Calculated properties

With optB86b-vdW, we obtain for a neutral Sb-site vacancy in filled skutterudite SnCo4Sb12 (34-atom supercell, elemental reference states) (remark: doubtful: it includes the strain energy of another functional's geometry) an E_form of -0.44 eV. Calculations on PtPdSi4 in Fdd2, orthorhombic with r²SCAN yield a volume per atom of 15.9 Å³ per atom.